First-principles data

r2SCAN meta-GGA gives NiGe (Pnma, no. 62) (MnP-type, b < a < c, uniaxial tension along [010], all other stress components relaxed) a minimum eigenvalue of the acoustic tensor at 11.2% tensile strain of 24.2 GPa.